Simulation summary

According to DFT-r2SCAN, Fe$_{4}$OTe$_{5}$ (No. 26) has a shear modulus μ of 9 GPa and a modulus of elasticity in tension of 24 GPa.
According to DFT-r2SCAN, NaAsN2 (I-42d) has a mean atomic volume of 12.5 Å3/atom.
In the lab, Zr3N4 (cubic (c-Zr3N4), I-43d) shows a bulk modulus of 219 GPa. At the DFT-r2SCAN level, Zr$_{3}$N$_{4}$ (No. 166) shows a B$_{0}$ of 214 GPa.
According to DFT-r2SCAN, Fe$_{2}$B$_{7}$ (No. 55) has a shear modulus μ of 215 GPa and a modulus of elasticity in tension of 508 GPa.
According to r2SCAN+rVV10, HoGaBr$_{6}$ (No. 14) (ISPIN = 1) (remark: 4f levels left out) has a calculated minimum direct energy gap of 3.21 eV.
At the r2SCAN+U level, SrLaFeWO$_{6}$ (No. 11) shows a formation energy of -2.75 eV/atom.
According to r2SCAN+rVV10, MnTaNb$_{2}$S$_{6}$ (No. 36) has a magnetization M of 0.00 Bohr magnetons per atom.
At the DFT-r2SCAN level, CaSiAs$_{2}$S$_{6}$ (No. 1) shows a mean atomic volume of 27.6 Å3/atom.
At the r2SCAN+U level, ZnCrF4 (P21/c) (remark: the magnetic order is undecided) shows a largest site-resolved magnetic moment of 3.14 Bohr magnetons, a magnetization of 0.64 T and an E(lowest non-FM order) − E(FM) of 0.0 meV per magnetic atom.
At the DFT-r2SCAN level, Nb$_{4}$BN$_{2}$ (No. 63) shows a formation energy of -0.95 eV/atom.
According to DFT-r2SCAN, Zn$_{3}$BN$_{3}$ (No. 161) has a magnetization M of 0.00 Bohr magnetons per atom.
At the DFT-r2SCAN level, Li$_{2}$BaFeAlAs$_{2}$P (No. 59) shows a mean atomic volume of 19.8 Å3/atom.
According to DFT-r2SCAN, the Zr$_{3}$VPd$_{4}$Pb$_{4}$(210) surface (No. 215) has a surface energy per unit area of 1.41 J/m².
At the r2SCAN+DMFT at 600 K with a fixed double counting, paramagnetic level, YFeCuGe$_{2}$ (No. 11) (double counting: fixed, bands: r2scan, kelvin: 600) shows an energy gap from paramagnetic DMFT of 0.0 eV, a largest long-lived local moment along one axis in paramagnetic DMFT of 0.82 Bohr magnetons and a largest instantaneous local magnetic moment along one axis from DMFT of 1.91 Bohr magnetons.
According to DFT-HSE06, Al4GeO8 (P21/c) has a Young's modulus E from the HSE06 hybrid functional of 391 GPa, a modulus of rigidity from HSE06 of 157 GPa and a bulk modulus of 258 GPa.
According to DFT-r2SCAN, AlB2-type VB$_{2}$ has a magnetization M of 0.00 Bohr magnetons per atom.